First-principles data

Calculations on triclinic C2H7K2NO13V2 in P-1, no. 2 with r2SCAN+U+rVV10 yield a computed electronic band gap of 2.81 eV.
Calculations on rhombohedral BaZnGa2 in R-3m, no. 166 with r²SCAN yield a computed electronic band gap of 0.00 eV.
With GW (G₀W₀@r2SCAN), we obtain for orthorhombic GeF2 in Pnma, no. 62 a computed electronic band gap of 6.94 eV.
Calculations on monoclinic K3UI2Cl6 in C2/m, no. 12 with HSE yield a computed electronic band gap of 1.67 eV.
Calculations on tetragonal CaCoN in P4_2/mmc, no. 131 with HSE yield a computed electronic band gap of 0.74 eV.
With r²SCAN, we obtain for trigonal Sr3Cu2RuO9 in P-3m1, no. 164 a computed electronic band gap of 0.00 eV.
With HSE, we obtain for FrLaNb2O7 in P4/mmm a computed electronic band gap of 3.06 eV.
Calculations on Ca6Zn2N in Fm-3m with r²SCAN yield a computed electronic band gap of 0.00 eV.
With HSE, we obtain for tetragonal K2BaRhO4 in I-4m2, no. 119 a computed electronic band gap of 2.46 eV.
Calculations on rhombohedral Tl4CeBi3S8 in R-3m, no. 166 with HSE yield a computed electronic band gap of 1.15 eV.
Calculations on tetragonal Ba5SnGe2 in I4/mcm, no. 140 with r²SCAN yield a computed electronic band gap of 0.00 eV.
With HSE, we obtain for monoclinic CuUCl6 in C2/m, no. 12 a computed electronic band gap of 1.60 eV.